First-principles data

## Ru (ruthenium) (space group No. 225), in tension along [211], other stresses relaxed
r²SCAN results
remark: this method missed its lab check; in r2SCAN an instability sets in before the peak
ideal tensile strength σ_ideal at the first Cauchy stress maximum: 47.6 GPa
ideal strength normalized by Young's modulus: 0.094

## Cu (copper) (space group No. 225), ordered alloy with Y substituting for 1 of 16 Cu atoms, neutral Cu15Y cell of symmetry Im-3m, in tension along [110], other stresses relaxed
GGA-PBEsol results
remark: not checked against measurements; earlier instabilities weren't tested
ideal tensile strength σ_ideal at the first Cauchy stress maximum: 3.14 GPa
engineering strain corresponding to the ideal tensile strength: 6.1 %
relative change in theoretical tensile strength σ_th vs. the pure host: -44.7 %

## the Σ3 (111)[1-10] symmetric tilt grain boundary in fluorite NiSi2, pulled along its normal at 0 K with the lateral lattice held, 30-site bicrystal 3.8 Å across at its narrowest with boundaries 16 Å apart, 450 eV cutoff
GGA-PBEsol results
remark: not checked against measurements; usually a few % past an instability
peak normal stress σ_max in an ab initio tensile test: 13.9 GPa

## MoSi2 (molybdenum disilicide) (space group No. 180), C40 structure, in tension along [10-10], other stresses relaxed
GGA-PBEsol results
remark: the same calculation in r2SCAN missed its lab check; treated as a metal, though r2SCAN gives it a small gap
ideal tensile strength σ_ideal at the first Cauchy stress maximum: 25.1 GPa

## ZnO (zinc oxide) (space group No. 186), wurtzite structure, under a constant hydrostatic pressure of 8 GPa, in tension along [2-1-10], other stresses relaxed, stress and strain counted from the hydrostatic state
r²SCAN results
remark: not checked against measurements
ideal tensile strength σ_ideal at the first Cauchy stress maximum: 10.0 GPa
engineering strain corresponding to the ideal tensile strength: 13.8 %

## Mo (molybdenum) (space group No. 229), ordered alloy with Nb substituting for 1 of 16 Mo atoms, neutral Mo15Nb cell of symmetry Pm-3m, in tension along [100], other stresses relaxed
r²SCAN results
remark: not checked against measurements; earlier instabilities weren't tested
ideal tensile strength σ_ideal at the first Cauchy stress maximum: 31.0 GPa
engineering strain corresponding to the ideal tensile strength: 12.5 %

## CdSe (space group F-43m), in tension along [110], other stresses relaxed
HSE06 on r2SCAN geometries results
remark: the same calculation in r2SCAN missed its lab check
tensile σ_ideal (estimated at r2SCAN ε_peak): 6.35 GPa